full-Heusler Co2ZrSn | DFT-r2SCAN | largest atomic moment: 1.25 μB | magnetisation: 0.38 T | size of the spin polarisation at Fermi level: 100 % | lead of parallel spins over the best other order: 119 meV per magnetic atom [experimental value: saturation moment per atom 0.378 μB (L2_1)]
CuP2 (copper diphosphide) (space group P21/c, #14), temperature: 600, bands: hse06, carriers: holes, doping: 19 | AMSET without the carriers' screening of phonons (r²SCAN's bands fitted to HSE06's, with spin-orbit coupling) | mobility of holes at 600 K by AMSET: 296 cm²/(V s) | mobility of holes at 600 K by AMSET along the second-best axis: 350 cm²/(V s) | share of polar phonons in the pure crystal's scattering of holes at 600 K: 55 % | rate at which polar phonons scatter holes in the pure crystal at 600 K: 6.0 per ps | mobility with 10¹⁹ holes per cm³ at 600 K by AMSET: 143 cm²/(V s) | conductivity with 10¹⁹ holes per cm³ at 600 K by AMSET: 229 S/cm
Lu2Cu3FeO6 (space group C2/m, #12), temperature: 300, grain: 50 | DFT-HSE06 | share of the heat-carrying phonons' scattering that is by four-phonon collisions at 300 K by the Boltzmann equation in HSE06: 13.3 % | free path beyond which half of the heat is carried at 300 K by the Boltzmann equation in HSE06: 204.9 nm | share of the lattice thermal conductivity in HSE06 at 300 K that is left in grains of 50 nm: 32 %
PbBi4Ta2O11Te (space group Pmc21) | DFT-r2SCAN | bulk modulus: 67 GPa
Cu2GeO3 (space group Pmmn, #59) | r²SCAN+U+rVV10 | magnetic moment: 0.00 μB/atom
Mn2Al3Ge (space group C2), no spin | DFT-r2SCAN | calculated band gap: 0.00 eV
CrF2 (chromium(II) fluoride) (space group Pbca, #61), temperature: 300 | Boltzmann equation in the hybrid HSE06 (remark: without scattering by spins) | mean lattice thermal conductivity at 300 K by the Boltzmann equation in HSE06: 5.56 W/(m K) | lattice thermal conductivity in HSE06 at 300 K in the worst direction: 1.53 W/(m K) | ratio of the lattice thermal conductivity in HSE06 at 300 K in the best direction to that in the worst: 5.8
NbCoSn (space group F-43m, #216) | DFT-r2SCAN | shear modulus: 86 GPa | Young's modulus: 220 GPa
Zr2Be2C3 (space group R-3m) | DFT-r2SCAN | formation energy: -0.64 eV/atom
Mg2CdV2O8 (space group P21/c, #14), temperature: 300 | Boltzmann equation in the hybrid HSE06 | mean lattice thermal conductivity at 300 K by the Boltzmann equation in HSE06: 1.80 W/(m K) | lattice thermal conductivity in its worst direction at 300 K by the Boltzmann equation in HSE06: 1.55 W/(m K) | ratio of the best direction's lattice thermal conductivity to the worst's at 300 K by the Boltzmann equation in HSE06: 1.47 | mean width of the phonons, as a share of their frequency, at 300 K by the Boltzmann equation in HSE06: 4.85 % | share of the lattice thermal conductivity that is tunnelling between modes at 300 K by the Boltzmann equation in HSE06: 27.68 %
Ti4SiN3 (space group R-3m) | linear response in r²SCAN | electron-phonon coupling λ: 0.55
GaAl3N4 (space group Pmn21, #31) | DFT-r2SCAN | volume: 10.7 Å³/atom
HfTiNb4 (space group P4/mmm, #123), (103) face | DFT-r2SCAN | surface energy: 2.02 J/m2
Sn2Te3 (space group R-3m, #166) | r²SCAN+rVV10 | formation energy: -0.23 eV/atom
Ca3Sc2Ta2Mo3O20 (space group C2/c, #15) | MPB, on r²SCAN with the gap of HSE06 | shortest wavelength at which a waveguide's dispersion is anomalous: 596 nm
LaZnAl3 (space group I4mm, #107) | DFT-r2SCAN | volume: 20.3 Å³/atom